Calculated properties

- HfSF2 (P4/mmm), neutral F vacancy, 32-atom cell: DFT-r2SCAN mean outward NN displacement Δr around the defect -0.057 angstrom, maximum atomic displacement in the host lattice 0.137 angstrom
- Bi3SbS2Te4 (Cm): rev-vdW-DF2 average volume per atom 31.3 Å3/atom
- CoAl2 (P-3m1), (11-20) surface, 6.9 Å film: DFT-r2SCAN magnetic moment per atom 0.40 μ_B/atom
- monoclinic NbTi3Si3Ge (Pm), neutral hydrogen at an interstitial site, 32 atoms/cell: DFT-r2SCAN DOS within ~0.4 eV of EF 0.487 states/eV per atom
- orthorhombic copper(I) sulfate (Fddd), neutral oxygen-site vacancy, 28-atom simulation cell, with respect to the elemental phases: r2SCAN+D3(BJ) formation enthalpy 2.86 eV
- rhombohedral Ge2TeSe (R3m), (11-20)-oriented surface, d_slab = 10.1 Å: DFT-PBEsol E_vac − E_VBM 4.81 eV
- CsCl-type MnV, silver-on-vanadium substitution, 1 of 16 replaced: DFT (LDA) DOS within ~0.4 eV of EF 0.674 states/eV per atom
- orthorhombic BaIn2Al2 (Imm2), (010)-oriented surface, d_slab = 9.5 Å: DFT-PBEsol avg. NN distance rNN 2.915 angstrom, z_max − z_min of the slab's atomic positions 7.614 angstrom, minimum nearest-neighbour distance 2.705 angstrom